DFT results

Calculations on the point defect $\mathrm{Mo_{Si}}$ in tribarium silicate (Ba$_3$SiO$_5$) in I4/mcm, no. 140 (1 out of 4) with LDA (remark: doubtful: it includes the strain energy of another functional's geometry) yield a substitution energy of 5.7 eV.
Calculations on the point defect $\mathrm{Ge_{Ga}}$ in MnRuCoGa in F$\bar{4}$3m, no. 216 (1 out of 8) with PET-OMat-S (machine-learned potential) yield a substitution energy of -0.1 eV.
With PET-MAD-S 1.6 (machine-learned potential), we obtain for the point defect $\mathrm{S_{Te}}$ (3-fold site) in In$_3$Te$_4$ in R$\bar{3}$m, no. 166 (1 out of 16) (remark: doubtful: it includes the strain energy of another functional's geometry) a substitution energy of -0.4 eV.
Calculations on the point defect $\mathrm{N_{P}}$ (6-fold site) in tungsten diphosphide (WP$_2$) in C2/m, no. 12 (1 out of 24) with vdW-DF (remark: doubtful: it includes the strain energy of another functional's geometry) yield a substitution energy of 1.2 eV.
Calculations on the point defect $\mathrm{Si_{Ge}}$ (site 1 of 5) in Ti$_4$GaGe$_7$ in C2, no. 5 (1 out of 28) with HSE06 yield a substitution energy of -0.1 eV.
With TM, we obtain for the point defect $\mathrm{Ru_{Rh}}$ in Ti$_2$Rh in I4/mmm, no. 139 (1 out of 9) (remark: doubtful: it includes the strain energy of another functional's geometry) a substitution energy of 0.2 eV.
With HSE06, we obtain for the point defect $\mathrm{Zn_{Mn}}$ in TiMnRuAl in F$\bar{4}$3m, no. 216 (1 out of 8) a substitution energy of -0.1 eV.
With vdW-DF-cx, we obtain for the point defect $\mathrm{Al_{Ni}}$ in NbNi$_2$Si$_2$ in I4/mmm, no. 139 (1 out of 10) (remark: doubtful: it includes the strain energy of another functional's geometry) a substitution energy of 1.0 eV.
Calculations on F substituting for O in LaLuCu2O2Se2 in P4mm (1 in 8) with HSE06 (remark: doubtful: it includes the strain energy of another functional's geometry) yield a substitution energy of 1.1 eV.
With PET-OMat-S (machine-learned potential), we obtain for the point defect $\mathrm{Au_{Pd}}$ in Heusler ScPd$_2$In in Fm$\bar{3}$m, no. 225 (1 out of 16) a substitution energy of 0.4 eV.
With HSE06, we obtain for the point defect $\mathrm{Pb_{In}}$ in Cu$_5$In in P$\bar{6}$2m, no. 189 (1 out of 6) a substitution energy of 0.9 eV.
With HSE06, we obtain for the point defect $\mathrm{Te_{S}}$ (site 2 of 4) in a sheet of TaMo$_3$S$_4$Se$_4$ (1 out of 12) a substitution energy of 1.0 eV.
With SevenNet-l3i5 (machine-learned potential), we obtain for the point defect $\mathrm{B_{O}}$ in Sr$_3$MgO in Pm$\bar{3}$m, no. 221 (1 out of 8) a substitution energy of 6.9 eV.
Calculations on the point defect $\mathrm{Ga_{Be}}$ in Be$_2$Hf in P6/mmm, no. 191 (1 out of 24) with MS-B86bl yield a substitution energy of -0.9 eV.
Calculations on the point defect $\mathrm{Sr_{Nb}}$ in A15 Nb$_3$Pt (1 out of 24) with PBEsol yield a substitution energy of 3.1 eV.
With r2SCAN, we obtain for N substituting for O (next to 2 Zr) in Ba3Zr2TaO9 in P-3m1 (1 in 18) a substitution energy of 2.8 eV.